{"compound": "silicon", "space_group": "C2/m", "system": "(010) biaxial strain, ε = +2.4%", "method": "r2SCAN meta-GGA", "wavenumber of the lowest-lying optical phonon at the Brillouin zone centre (negative if imaginary) [1/cm]": 107.0}
{"compound": "Zn₃HgSe₄", "space_group": "P-4m2", "method": "Stillinger-Weber (force field)", "wavenumber of the lowest-lying optical phonon at the Brillouin zone centre (negative if imaginary) [1/cm]": 52.28}
{"compound": "Sc2NiAg", "space_group": "P4/mmm", "method": "SevenNet-0 (machine-learned potential)", "wavenumber of the lowest-lying optical phonon at the Brillouin zone centre (negative if imaginary) [1/cm]": 85.09}
{"compound": "ZnPd2In", "space_group": "P63/mmc", "method": "GAM", "wavenumber of the lowest-lying optical phonon at the Brillouin zone centre (negative if imaginary) [1/cm]": 19.71}
{"compound": "Cr₂V₅Mn", "space_group": "I4/mmm", "method": "HSE06 hybrid DFT", "wavenumber of the lowest-lying optical phonon at the Brillouin zone centre (negative if imaginary) [1/cm]": 179.2}
{"compound": "HgCdSSe", "space_group": "P3m1", "system": "(0001) biaxial strain, ε = -2.4%", "method": "DFT (PBEsol)", "wavenumber of the lowest-lying optical phonon at the Brillouin zone centre (negative if imaginary) [1/cm]": 26.30}
{"compound": "InBPSb", "space_group": "P2221", "method": "DFT (PBEsol)", "wavenumber of the lowest-lying optical phonon at the Brillouin zone centre (negative if imaginary) [1/cm]": -95.06}
{"compound": "Sr2Y2O5", "space_group": "P4/mmm", "method": "SevenNet-l3i5+D3(BJ) (machine-learned potential)", "wavenumber of the lowest-lying optical phonon at the Brillouin zone centre (negative if imaginary) [1/cm]": -123.8}
{"compound": "CoMoTa", "space_group": "I4mm", "method": "HSE06 hybrid DFT", "remark": "doubtful", "wavenumber of the lowest-lying optical phonon at the Brillouin zone centre (negative if imaginary) [1/cm]": 121.9}
{"compound": "Co₅Hf", "space_group": "F-43m", "method": "PET-OMat-S (machine-learned potential)", "wavenumber of the lowest-lying optical phonon at the Brillouin zone centre (negative if imaginary) [1/cm]": 101.0}
{"compound": "SnC2N4", "space_group": "Pn-3m", "method": "BLYP", "wavenumber of the lowest-lying optical phonon at the Brillouin zone centre (negative if imaginary) [1/cm]": -145.8}
{"compound": "Pb4SiGe3", "space_group": "R3m", "method": "SevenNet-l3i5 (machine-learned potential)", "remark": "doubtful: it relaxed to a cell whose proportions differ from the given one's by over 8%", "wavenumber of the lowest-lying optical phonon at the Brillouin zone centre (negative if imaginary) [1/cm]": 11.02}
{"compound": "In₈N₇Sb", "space_group": "P-4m2", "method": "GFN1-xTB (tight binding)", "wavenumber of the lowest-lying optical phonon at the Brillouin zone centre (negative if imaginary) [1/cm]": 24.48}
{"compound": "Al₄CoIr₂", "space_group": "P4/mmm", "method": "MACE-MPA-0 (machine-learned potential)", "wavenumber of the lowest-lying optical phonon at the Brillouin zone centre (negative if imaginary) [1/cm]": 96.26}
{"compound": "Mg3Au4Ga", "space_group": "P4/mmm", "method": "HSE06 hybrid DFT", "wavenumber of the lowest-lying optical phonon at the Brillouin zone centre (negative if imaginary) [1/cm]": 20.63}
{"compound": "CrSn2O6", "space_group": "P42/mnm", "method": "PET-OMat-S (machine-learned potential)", "wavenumber of the lowest-lying optical phonon at the Brillouin zone centre (negative if imaginary) [1/cm]": 83.05}